Calculated properties

When Sn on Ga's site next to a vacancy of N in wurtzite GaN (P63mc) (net spin 1 μB at charge +1 and 0 μB at charge 0) is calculated with r2SCAN + one-dimensional multiphonon theory with HSE06 coupling (remark: such values missed their lab check badly, and real capture can be far faster), the direct multiphonon electron capture cross-section at 300 K, charge state +1 is 7.1e-15 cm².

We ran HSE06 + one-dimensional multiphonon theory on a phosphorus-for-nitrogen substitution (P_N) in β-silicon nitride (P6_3/m) (at the N site with 3 Si neighbors (average distance 1.73 Å), spin moment 0 μB in the +2 charge state and 1 μB in the +1 charge state) (remark: one charge is never the lowest (negative U); other routes probably dominate; depends on where the coupling is taken; such values missed their lab check badly, and real capture can be far faster) and found that its direct multiphonon electron capture cross-section at 300 K, charge state +2 is 8.1e-21 cm², its direct multiphonon electron capture cross-section at 150 K, charge state +2 is 1e-20 cm², its direct multiphonon electron capture cross-section at 450 K, charge state +2 is 1.2e-20 cm², its direct multiphonon electron capture coefficient at 300 K for the defect in charge state +2 is 1.1e-13 cm³/s and its apparent activation energy for thermally activated electron capture, from σn(T) near 300 K, capture at charge +2 is 0.01 eV.

We ran HSE06 + one-dimensional multiphonon theory on interstitial molybdenum (Mo_i) in m-hafnia (spin state with total moment 1 μB for defect charge +3 and 2 μB for defect charge +2, metastable form of the defect at charge +2) (remark: a lower electronic state was found; other routes probably dominate; such values missed their lab check badly, and real capture can be far faster) and found that its direct multiphonon electron capture cross-section at 300 K, charge state +3 is 1.5e-17 cm², its direct multiphonon electron capture cross-section at 150 K, charge state +3 is 1.1e-17 cm², its direct multiphonon electron capture cross-section at 450 K, charge state +3 is 3.2e-17 cm², its direct multiphonon electron capture coefficient at 300 K for the defect in charge state +3 is 1.4e-10 cm³/s and its apparent activation energy for thermally activated electron capture, from σn(T) near 300 K, capture at charge +3 is 0.03 eV.

We ran r2SCAN + one-dimensional multiphonon theory with HSE06 coupling on a vacancy of O next to a vacancy of O in InGaZnO4 (P2/m) (with its cations ordered, on the O site with 1 Ga + 3 In neighbours at a mean 2.15 Å and the O site with 1 Ga + 3 In neighbours at a mean 2.15 Å, net spin 1 μB at charge +3 and 0 μB at charge +2) (remark: one charge is never the lowest (negative U); near or past the s-wave limit, so it only shows fast capture; such values missed their lab check badly, and real capture can be far faster) and found that its direct multiphonon electron capture cross-section at 300 K, charge state +3 is 8.1e-13 cm².

When selenium at a substitutional site (Se_Si) in diamond cubic silicon (total magnetic moment 1 μB for q = +1 and 0 μB for q = 0) is calculated with r2SCAN + one-dimensional multiphonon theory with HSE06 coupling (remark: from an extrapolated curve; other routes probably dominate; such values missed their lab check badly, and real capture can be far faster), the direct multiphonon electron capture cross-section at 300 K, charge state +1 is 3.4e-16 cm².

We ran HSE06 + one-dimensional multiphonon theory on a silicon interstitial (Si_i) in 4H-silicon carbide (total magnetic moment 1 μB for q = -1 and 0 μB for q = -2) (remark: one charge is never the lowest (negative U); the carrier changes its orbital on the way; such values missed their lab check badly, and real capture can be far faster) and found that its direct multiphonon electron capture cross-section at 300 K, charge state -1 is 3.3e-17 cm², its direct multiphonon electron capture cross-section at 150 K, charge state -1 is 9.9e-18 cm², its direct multiphonon electron capture cross-section at 450 K, charge state -1 is 5.5e-17 cm², its direct multiphonon electron capture coefficient at 300 K for the defect in charge state -1 is 6.6e-10 cm³/s and its apparent activation energy for thermally activated electron capture, from σn(T) near 300 K, capture at charge -1 is 0.04 eV.

We ran DD-r2SCAN + one-dimensional multiphonon theory with HSE06 coupling on a beryllium-for-silicon substitution (Be_Si) in alpha-quartz silica (total magnetic moment 1 μB for q = +1 and 0 μB for q = 0) (remark: the same atoms are lower as another defect; the spin is unsure; from an extrapolated curve; such values missed their lab check badly, and real capture can be far faster) and found that its direct non-radiative multiphonon capture cross-section for holes at 300 K, defect initially in charge state 0 is 5.5e-16 cm².